compound; case; theory; remark; ΔEel for the reaction [eV]; thermodynamic driving force as ΔG of reaction at 200 °C, each gas at 1 bar [eV]; thermodynamic driving force as ΔG of reaction at 300 °C, each gas at 1 bar [eV]; thermodynamic driving force as ΔG of reaction at 400 °C, each gas at 1 bar [eV]
reaction Mo(CH2CHCH2)Cp(CO)2(g) → Mo(s) + CH2CCH2(g) + 5/2 C2H2(g) + 2 CO(g) + 1/2 H2(g); -; optB88-vdW//rev-vdW-DF2; this method missed its lab check, putting depositions too far uphill; 8.76; 4.42; 3.62; 2.83
reaction MoCl5(g) + 2 SiCl4(g) + 13/2 H2(g) → MoSi2(s) + 13 HCl(g); -; RPBE//rev-vdW-DF2; this method missed its lab check, putting depositions too far uphill; 4.59; 2.05; 1.51; 0.98
Ir(CH2CHCH2)3(g) + 9 HCOOH(g) → Ir(s) + 18 CO(g) + (33/2) H2(g); -; rev-vdW-DF2; this method missed its lab check, putting depositions too far uphill; 21.06; 0.87; -2.47; -5.85
the reaction TiCpCl3(g) + Si2Cl6(g) + 7 H2(g) → TiSi2(s) + 5/2 C2H4(g) + 9 HCl(g); -; RPBE//rev-vdW-DF2; this method missed its lab check, putting depositions too far uphill; 6.41; 4.51; 4.06; 3.62
reaction Ru(C2H5)Cp(CO)2(g) + 8 O2(g) → Ru(s) + 9 CO2(g) + 5 H2(g); -; r²SCAN+rVV10//rev-vdW-DF2; this method missed its lab check, putting depositions too far uphill; -31.36; -34.54; -35.07; -35.60
the reaction Rh(Me-amd)(CO)2(g) + 2 SiH2I2(g) → RhSi(s) + SiI4(g) + CH3CHNCH3(g) + HCN(g) + 2 CO(g) + 5/2 H2(g); Me-amd: N,N'-dimethylacetamidinate; r²SCAN+rVV10//rev-vdW-DF2; this method missed its lab check, putting depositions too far uphill; 1.43; -1.64; -2.19; -2.75
reaction Rh(EtCp)(chd)(g) → Rh(s) + chd(g) + 7/6 C6H6(g) + H2(g); chd: 1,3-cyclohexadiene; RPBE//rev-vdW-DF2; this method missed its lab check, putting depositions too far uphill; -0.03; -1.72; -2.02; -2.32
reaction 4 Ir(C2H4)2Cp(g) + 7 SiH2Cl2(g) → Ir4Si5(s) + 4 CpH(g) + 2 SiCl2(g) + 8 C2H4(g) + 10 HCl(g); -; r²SCAN+rVV10//rev-vdW-DF2; this method missed its lab check, putting depositions too far uphill; 4.80; -4.58; -6.42; -8.25